Computed values

With G₀W₀@r2SCAN, with spin-orbit coupling where it matters, at 300 K, we obtain for TlBa2NbO6 in Fm-3m a m*_DOS (electrons, G0W0) of 0.66 mₑ. With G₀W₀@r2SCAN, with spin-orbit coupling where it matters, at 300 K, we obtain for PdS2 in R-3m a m*_DOS (electrons, G0W0) of 2.25 mₑ. With G₀W₀@r2SCAN, with spin-orbit coupling where it matters, at 300 K, we obtain for CaV2O6 in I4mm a m*_DOS (electrons, G0W0) of 1.93 mₑ. Calculations on Ag2Hg5GeS8 in I-4m2 (start: r²SCAN, carriers: electrons) with G₀W₀@r2SCAN, with spin-orbit coupling where it matters, at 300 K yield a m*_DOS (electrons, G0W0) of 0.13 mₑ. With G₀W₀@r2SCAN, with spin-orbit coupling where it matters, at 300 K, we obtain for ZnGa2SnAs4 in I-42m (start: r²SCAN, carriers: electrons) a m*_DOS (electrons, G0W0) of 0.05 mₑ. With G₀W₀@r2SCAN, with spin-orbit coupling where it matters, at 300 K, we obtain for Na4CdP2 in C2 (start: r²SCAN, carriers: electrons) a m*_DOS (electrons, G0W0) of 0.15 mₑ. With G₀W₀@r2SCAN, with spin-orbit coupling where it matters, at 300 K, we obtain for ZrSnSe3 in R-3 (start: r²SCAN, carriers: electrons) a m*_DOS (electrons, G0W0) of 2.41 mₑ. With G₀W₀@r2SCAN, with spin-orbit coupling where it matters, at 300 K, we obtain for Ca3V2O8 in C2/m a m*_DOS (electrons, G0W0) of 3.19 mₑ.